{"formula": "Zr₄N", "sg": "Cmce", "xc": "r2SCAN meta-GGA", "bulk modulus [GPa]": 118}
{"formula": "Fe₄(C₂O₄)(PO₄)₂·2H₂O", "sg": "P2₁/c", "xc": "r²SCAN+U+rVV10", "formation energy [eV/atom]": -1.70}
{"formula": "Zr5Pd4Zn", "sg": "P4/mmm", "xc": "r2SCAN meta-GGA", "wavelength (dip in reflectance) [nm]": 400, "reflectance (dip in reflectance) [%]": 30}
{"formula": "Cu2HgO3", "sg": "Pmmn", "xc": "r2SCAN meta-GGA", "net magnetic moment [μB/atom]": 0.00}
{"formula": "AgHgPO₄", "sg": "Fdd2", "xc": "r2SCAN meta-GGA", "hydrostatic bulk modulus [GPa]": 43.3}
{"formula": "Y5ZrAg4", "sg": "P4/mmm", "xc": "r2SCAN meta-GGA", "net magnetic moment [μB/atom]": 0.00}
{"formula": "TiTeO₃F₂", "sg": "P2₁/m", "xc": "r²SCAN+rVV10", "volume [Å³/atom]": 13.7}
{"formula": "YNb₄S₈", "sg": "P6₃/mmc", "xc": "r2SCAN meta-GGA", "mean Bader basin volume (Y) [Å³]": 15.1, "mean Bader basin volume (Nb) [Å³]": 13.2, "mean Bader basin volume (S) [Å³]": 25.1}
{"formula": "Nb3ZnC", "sg": "Cmcm", "xc": "r2SCAN meta-GGA", "elastic constant (C11) [GPa]": 269, "elastic constant (C12) [GPa]": 179, "elastic constant (C13) [GPa]": 162, "elastic constant (C22) [GPa]": 280, "elastic constant (C23) [GPa]": 108, "elastic constant (C33) [GPa]": 334}
{"formula": "Y₅Bi", "sg": "Cmmm", "xc": "r2SCAN meta-GGA", "field gradient Vzz (Bi) [×10²¹ V/m²]": -7.08, "field gradient's asymmetry (Bi)": 0.29, "quadrupole coupling size (Bi) [MHz]": 72.3, "highest NQR line (Bi) [MHz]": 12.0}
{"formula": "Mn₂FeZnN", "sg": "P4/mmm", "xc": "r2SCAN meta-GGA", "field gradient Vzz (Zn) [×10²¹ V/m²]": -0.68, "field gradient's asymmetry (Zn)": 0.49, "quadrupole coupling size (Zn) [MHz]": 2.01, "highest NQR line (Zn) [MHz]": 0.578, "field gradient Vzz (N) [×10²¹ V/m²]": 1.09, "field gradient's asymmetry (N)": 0.52}
{"formula": "C₁₄H₁₀Br₂HgN₄S₂", "sg": "C2/c", "xc": "r²SCAN+rVV10", "formation energy [eV/atom]": 0.05}